{"compound": "Bi2HgO5", "space_group": "Pbca, #61", "method": "r²SCAN", "bulk modulus [GPa]": 81}
{"compound": "Sc3Co2Ga9", "space_group": "Immm, #71", "method": "r²SCAN", "volume [Å³/atom]": 15.7}
{"compound": "Ga2Si2O7", "space_group": "C2/c, #15", "method": "G0W0 with spin-orbit coupling", "calculated band gap [eV]": 7.25}
{"compound": "Sr3Al2P4", "space_group": "C2/c", "method": "r²SCAN", "volume [Å³/atom]": 24.9}